First-principles data

crystal & functional & remark & result \\
\hline
migration of Mg atoms through the bulk rhodium lattice & r2SCAN meta-GGA & this method missed its lab check & energy of the substitutional Mg above the most stable state of Mg there 0.00 eV; energy of the pair of substitutional Mg and a vacancy on Rh sites above the most stable state of Mg there 1.74 eV \\
bulk diffusion of Mg in fcc Ir & r2SCAN meta-GGA & this method missed its lab check & energy of the substitutional Mg above the most stable state of Mg there 0.00 eV; energy of the pair of substitutional Mg and a vacancy on Ir sites above the most stable state of Mg there 1.59 eV \\
Mg diffusion in bulk hcp Ru & DFT (PBEsol) & the same calculation in r2SCAN missed its lab check & energy of the substitutional Mg above the most stable state of Mg there 0.00 eV; energy of the pair of substitutional Mg and a vacancy on Ru sites above the most stable state of Mg there 2.73 eV \\